fluorine loss from adsorbed SiFCH₃ (SiFCH₃* → SiCH₃* + F*) on the Ni/Si-terminated NiSi(010) slab with bulk axes b < a < c / RPBE//rev-vdW-DF2 / activation energy from the adsorbed reactant 0.28 eV
a-GaZnO (Ga:Zn = 1:1), Ga atom (neighbours O at 1.75, 1.76 and 1.79 Å; nearest metal Ga at 2.95 Å; 2.86 Å from the defect) at an O vacancy (charge +2; the missing O was bonded to 2 Ga and 1 Zn; nearest metals Zn at 2.0 Å, Ga at 2.2 Å, Ga at 2.9 Å, Zn at 3.3 Å and Ga at 3.5 Å) / HSE06 ΔSCF on r2SCAN geometries (remark: not checked against measurements; a learned potential made the glass; without the cell's charged background, about 0.2 eV higher per unit of positive charge) / ΔBE(Ga 2p) relative to the Ga mean in the defect-free film 1.28 eV
amorphous In-Ga-Zn-O (In:Ga:Zn = 10:1:1), O atom (bonded to 3 In; 3.57 Å from the defect) at an O vacancy (charge 0; the missing O was bonded to 4 In; nearest metals In at 1.5 Å, In at 1.9 Å, In at 2.4 Å, In at 2.6 Å and In at 3.7 Å) / r²SCAN (remark: such values missed their lab check; a learned potential made the glass; includes a lasting rearrangement of the glass) / C_Q (e²qQ/h) of ¹⁷O 4.95 MHz / asymmetry parameter η of the electric field gradient tensor 0.34
unpassivated ZrN(100) surface, etch step CF4(g) → CF3 (on 2 Zr) + F (on 1 Zr) (CF4 breaking its C-F bond), periodic surface cell, 1.36 nm² in area / r2SCAN+rVV10 (remark: its electronic state is in doubt) / ΔE_ZPE for the barrier measured from the adsorbed state -0.09 eV / zero-point correction to the apparent activation barrier, measured from the separated reactants -0.07 eV / ZPE correction to the adsorption energy before reaction 0.02 eV / ZPE correction to the reaction energy (separated reactants → product) -0.10 eV